{"compound": "triclinic Fe₂(C₂O₄)(HPO₄)₂·2H₂O", "space_group": "No. 2", "method": "r2SCAN+U+rVV10", "elastic stiffness constant C11 [GPa]": 74.3, "elastic stiffness constant C12 [GPa]": 29.4, "elastic stiffness constant C13 [GPa]": 21.2, "elastic stiffness constant C22 [GPa]": 81.8, "elastic stiffness constant C23 [GPa]": 21.1, "elastic stiffness constant C33 [GPa]": 124}
{"compound": "monoclinic Se₃Ti", "space_group": "No. 11", "method": "r2SCAN+rVV10", "elastic stiffness constant C44 [GPa]": 19.2, "elastic stiffness constant C55 [GPa]": 7.8, "elastic stiffness constant C66 [GPa]": 26.2, "elastic stiffness constant C15 [GPa]": -0.5, "elastic stiffness constant C25 [GPa]": 0.1, "elastic stiffness constant C35 [GPa]": 0.6}
{"compound": "monoclinic C₁₂H₁₁Br₂CuN₃", "space_group": "No. 4", "method": "r2SCAN+rVV10", "elastic stiffness constant C46 [GPa]": -0.4}
{"compound": "monoclinic BiCaCrO₅", "space_group": "No. 14", "method": "r2SCAN+U", "elastic stiffness constant C44 [GPa]": 31.4, "elastic stiffness constant C55 [GPa]": 45.1, "elastic stiffness constant C66 [GPa]": 17.2, "elastic stiffness constant C15 [GPa]": -2.4, "elastic stiffness constant C25 [GPa]": 1.7, "elastic stiffness constant C35 [GPa]": -10.9}
{"compound": "orthorhombic BaCaCuF₆", "space_group": "No. 74", "method": "r2SCAN", "elastic stiffness constant C44 [GPa]": 2.0, "elastic stiffness constant C55 [GPa]": 23.4, "elastic stiffness constant C66 [GPa]": 36.3}
{"compound": "monoclinic Mn₂N₆Sr₅", "space_group": "No. 15", "method": "r2SCAN", "elastic stiffness constant C11 [GPa]": 151, "elastic stiffness constant C12 [GPa]": 52.2, "elastic stiffness constant C13 [GPa]": 45.9, "elastic stiffness constant C22 [GPa]": 113, "elastic stiffness constant C23 [GPa]": 62.0, "elastic stiffness constant C33 [GPa]": 150}
{"compound": "triclinic Al₂MgSe₂Te₂", "space_group": "No. 1", "method": "r2SCAN+rVV10", "elastic stiffness constant C45 [GPa]": -0.4, "elastic stiffness constant C46 [GPa]": 1.3, "elastic stiffness constant C56 [GPa]": -0.4}
{"compound": "orthorhombic PtSnTe", "space_group": "No. 29", "method": "r2SCAN", "elastic stiffness constant C11 [GPa]": 209, "elastic stiffness constant C12 [GPa]": 56.6, "elastic stiffness constant C13 [GPa]": 55.0, "elastic stiffness constant C22 [GPa]": 204, "elastic stiffness constant C23 [GPa]": 52.2, "elastic stiffness constant C33 [GPa]": 212}
{"compound": "orthorhombic Al₂Ca₃Si₃", "space_group": "No. 63", "method": "r2SCAN", "elastic stiffness constant C44 [GPa]": 35.5, "elastic stiffness constant C55 [GPa]": 50.6, "elastic stiffness constant C66 [GPa]": 30.7}
{"compound": "Fr2AsOF5", "space_group": "I4mm", "method": "r2SCAN", "elastic stiffness constant C11 [GPa]": 24.9, "elastic stiffness constant C12 [GPa]": 13.8, "elastic stiffness constant C13 [GPa]": 14.1, "elastic stiffness constant C33 [GPa]": 25.1, "elastic stiffness constant C44 [GPa]": 6.2, "elastic stiffness constant C66 [GPa]": 5.6}
{"compound": "triclinic C₁₈H₁₀N₄O₄Zn", "space_group": "No. 2", "method": "r2SCAN+rVV10", "elastic stiffness constant C45 [GPa]": -5.1, "elastic stiffness constant C46 [GPa]": -1.3, "elastic stiffness constant C56 [GPa]": 0.0}
{"compound": "α-O₇P₂Sn₂", "space_group": "No. 14", "method": "r2SCAN", "elastic stiffness constant C11 [GPa]": 37.7, "elastic stiffness constant C12 [GPa]": 29.0, "elastic stiffness constant C13 [GPa]": 6.7, "elastic stiffness constant C22 [GPa]": 77.8, "elastic stiffness constant C23 [GPa]": 11.2, "elastic stiffness constant C33 [GPa]": 58.5}
{"compound": "orthorhombic AlCeIr", "space_group": "No. 62", "method": "r2SCAN", "elastic stiffness constant C11 [GPa]": 166, "elastic stiffness constant C12 [GPa]": 87.8, "elastic stiffness constant C13 [GPa]": 87.9, "elastic stiffness constant C22 [GPa]": 171, "elastic stiffness constant C23 [GPa]": 97.9, "elastic stiffness constant C33 [GPa]": 176}
{"compound": "orthorhombic Fe₆Ga₆Mg", "space_group": "No. 71", "method": "r2SCAN", "elastic stiffness constant C44 [GPa]": 38.2, "elastic stiffness constant C55 [GPa]": 75.8, "elastic stiffness constant C66 [GPa]": 42.2}
{"compound": "monoclinic AlCoSi", "space_group": "No. 11", "method": "r2SCAN", "elastic stiffness constant C46 [GPa]": -16.8}
{"compound": "orthorhombic ordered Sr₀.₂₅Ca₀.₇₅S", "space_group": "No. 65", "method": "r2SCAN", "elastic stiffness constant C11 [GPa]": 111, "elastic stiffness constant C12 [GPa]": 22.7, "elastic stiffness constant C13 [GPa]": 43.4, "elastic stiffness constant C22 [GPa]": 131, "elastic stiffness constant C23 [GPa]": 23.0, "elastic stiffness constant C33 [GPa]": 110}
{"compound": "C26H20O4", "space_group": "P-1", "method": "r2SCAN+rVV10", "elastic stiffness constant C11 [GPa]": 15.7, "elastic stiffness constant C12 [GPa]": 7.9, "elastic stiffness constant C13 [GPa]": 11.2, "elastic stiffness constant C22 [GPa]": 19.4, "elastic stiffness constant C23 [GPa]": 6.5, "elastic stiffness constant C33 [GPa]": 27.2}
{"compound": "monoclinic NbO₂", "space_group": "No. 14", "method": "r2SCAN", "elastic stiffness constant C44 [GPa]": 105, "elastic stiffness constant C55 [GPa]": 93.0, "elastic stiffness constant C66 [GPa]": 88.3, "elastic stiffness constant C15 [GPa]": 30.8, "elastic stiffness constant C25 [GPa]": -5.7, "elastic stiffness constant C35 [GPa]": 23.2}
{"compound": "monoclinic Br₈Ga₂Mn", "space_group": "No. 12", "method": "r2SCAN+U+rVV10", "elastic stiffness constant C44 [GPa]": 5.5, "elastic stiffness constant C55 [GPa]": 7.3, "elastic stiffness constant C66 [GPa]": 6.6, "elastic stiffness constant C15 [GPa]": -2.6, "elastic stiffness constant C25 [GPa]": 0.3, "elastic stiffness constant C35 [GPa]": 0.6}
{"compound": "Ca2Rh3PtSn4", "space_group": "P-4m2", "method": "r2SCAN", "elastic stiffness constant C11 [GPa]": 118, "elastic stiffness constant C12 [GPa]": 85.8, "elastic stiffness constant C13 [GPa]": 102, "elastic stiffness constant C33 [GPa]": 149, "elastic stiffness constant C44 [GPa]": 26.5, "elastic stiffness constant C66 [GPa]": 30.3}
{"compound": "rhombohedral Se₂Te", "space_group": "No. 166", "method": "r2SCAN+rVV10", "elastic stiffness constant C11 [GPa]": 81.4, "elastic stiffness constant C12 [GPa]": 23.6, "elastic stiffness constant C13 [GPa]": 14.0, "elastic stiffness constant C33 [GPa]": 32.6, "elastic stiffness constant C44 [GPa]": 6.9, "elastic stiffness constant C14 [GPa]": -1.4}
{"compound": "triclinic Hf₁₅O₃₂Si", "space_group": "No. 1", "method": "r2SCAN", "elastic stiffness constant C44 [GPa]": 96.1, "elastic stiffness constant C55 [GPa]": 97.3, "elastic stiffness constant C66 [GPa]": 84.7, "elastic stiffness constant C14 [GPa]": -6.3, "elastic stiffness constant C15 [GPa]": 3.8, "elastic stiffness constant C16 [GPa]": -1.1}
{"compound": "monoclinic Ba₂O₈Te₃", "space_group": "No. 15", "method": "r2SCAN+rVV10", "elastic stiffness constant C44 [GPa]": 4.8, "elastic stiffness constant C55 [GPa]": 9.6, "elastic stiffness constant C66 [GPa]": 5.1, "elastic stiffness constant C15 [GPa]": 2.3, "elastic stiffness constant C25 [GPa]": -0.7, "elastic stiffness constant C35 [GPa]": -4.2}
{"compound": "Ca4Pd2PtAg", "space_group": "R-3m", "method": "r2SCAN", "elastic stiffness constant C11 [GPa]": 94.4, "elastic stiffness constant C12 [GPa]": 43.7, "elastic stiffness constant C13 [GPa]": 40.1, "elastic stiffness constant C33 [GPa]": 97.9, "elastic stiffness constant C44 [GPa]": 25.9, "elastic stiffness constant C14 [GPa]": 0.0}
{"compound": "monoclinic MoO₉P₃", "space_group": "No. 9", "method": "r2SCAN+U", "elastic stiffness constant C44 [GPa]": 38.8, "elastic stiffness constant C55 [GPa]": 36.6, "elastic stiffness constant C66 [GPa]": 47.6, "elastic stiffness constant C15 [GPa]": -15.5, "elastic stiffness constant C25 [GPa]": 4.5, "elastic stiffness constant C35 [GPa]": 3.1}
{"compound": "Sr2InGe", "space_group": "P21/m", "method": "r2SCAN", "elastic stiffness constant C11 [GPa]": 64.6, "elastic stiffness constant C12 [GPa]": 18.2, "elastic stiffness constant C13 [GPa]": 19.0, "elastic stiffness constant C22 [GPa]": 78.7, "elastic stiffness constant C23 [GPa]": 20.7, "elastic stiffness constant C33 [GPa]": 62.4}
{"compound": "triclinic BaCa₂Ge₃O₉", "space_group": "No. 2", "method": "r2SCAN", "elastic stiffness constant C45 [GPa]": -1.2, "elastic stiffness constant C46 [GPa]": 1.6, "elastic stiffness constant C56 [GPa]": 1.5}
{"compound": "Ca2Ir3Al", "space_group": "P63/mmc", "method": "r2SCAN", "elastic stiffness constant C11 [GPa]": 216, "elastic stiffness constant C12 [GPa]": 130, "elastic stiffness constant C13 [GPa]": 82.8, "elastic stiffness constant C33 [GPa]": 226, "elastic stiffness constant C44 [GPa]": 37.3}
{"compound": "rhombohedral Bi₃Mg₂O₁₄Sb₃", "space_group": "No. 166", "method": "r2SCAN", "elastic stiffness constant C11 [GPa]": 275, "elastic stiffness constant C12 [GPa]": 101, "elastic stiffness constant C13 [GPa]": 113, "elastic stiffness constant C33 [GPa]": 280, "elastic stiffness constant C44 [GPa]": 92.6, "elastic stiffness constant C14 [GPa]": 1.6}
{"compound": "monoclinic C₂GeS₃Sc₆", "space_group": "No. 12", "method": "r2SCAN", "elastic stiffness constant C46 [GPa]": -4.9}
{"compound": "tetragonal Al₂Nb₂Zr", "space_group": "No. 127", "method": "r2SCAN", "elastic stiffness constant C11 [GPa]": 278, "elastic stiffness constant C12 [GPa]": 60.8, "elastic stiffness constant C13 [GPa]": 99.3, "elastic stiffness constant C33 [GPa]": 229, "elastic stiffness constant C44 [GPa]": 109, "elastic stiffness constant C66 [GPa]": 101}
{"compound": "orthorhombic Al₄RhSr", "space_group": "No. 51", "method": "r2SCAN", "elastic stiffness constant C11 [GPa]": 130, "elastic stiffness constant C12 [GPa]": 63.8, "elastic stiffness constant C13 [GPa]": 30.3, "elastic stiffness constant C22 [GPa]": 141, "elastic stiffness constant C23 [GPa]": 39.7, "elastic stiffness constant C33 [GPa]": 86.0}